Ag4Al5 [No. 2] by PET-MAD-S 1.6 (machine-learned potential) → compression modulus 95 GPa
Sc3Pd2PtSn3 [No. 174] by PET-OMAD-S (machine-learned potential) → compression modulus 115 GPa
VMo3Ru12 [No. 44] by DFT (r2SCAN) → compression modulus 314 GPa
CoNi3Cu2 [No. 164] by EAM (force field) → compression modulus 156 GPa
SrIrZn2 [No. 194] by DFT-PBEsol → compression modulus 70 GPa
MgCdS2 [No. 115] by PET-OMat-S (machine-learned potential) → compression modulus 54 GPa
Ta2W3Mo2 [No. 166] by EAM (force field) → compression modulus 257 GPa
TiAu4 [No. 87] by DFT (r2SCAN) → compression modulus 163 GPa
Ag2GaBO4 [No. 82] by DFT-PBEsol → compression modulus 153 GPa
LaY3HfZr3O14 [R-3m] by SevenNet-0 (machine-learned potential) → compression modulus 161 GPa
WPt5 [No. 155] by DFT (r2SCAN) → compression modulus 297 GPa
CoPt2Ni [No. 139] by EAM (force field) → compression modulus 223 GPa